{"compound": "nickel phosphorus triselenide (NiPSe3)", "space_group": "C2/m", "system": "under biaxial strain of +3.6% in the (001) plane, other dimensions fixed", "method": "HSE12s", "remark": "not the ground state", "calculated E_gap [eV]": 2.11, "experimental value": "unstrained NiPSe3 (C2/m): optical gap 1.2 eV"}
{"compound": "Al3P2As", "space_group": "P3m1", "system": "-0.75% uniaxial strain parallel to [1-100]", "method": "r2SCANh", "calculated E_gap [eV]": 2.09}
{"compound": "MgZnZr2Bi2", "space_group": "Imma", "method": "GGA-PBEsol", "calculated E_gap [eV]": 0.00}
{"compound": "SnPt2S2Se4", "space_group": "C2/m", "method": "r2SCAN+rVV10", "calculated E_gap [eV]": 0.69}
{"compound": "Sr2Ca2Ru4SiGe3", "space_group": "I4mm", "system": "biaxially strained by +0.8% in the (001) plane", "method": "HSE06", "calculated E_gap [eV]": 0.00}
{"compound": "ScGaN2", "space_group": "Cm", "method": "HISS", "calculated E_gap [eV]": 3.74}
{"compound": "InBSb2", "space_group": "P-4m2", "system": "+0.8% uniaxial strain parallel to [001]", "method": "GGA-PBEsol", "calculated E_gap [eV]": 0.00}
{"compound": "Ag2TlPBr6", "space_group": "R-3", "method": "optPBE-vdW", "calculated E_gap [eV]": 1.97}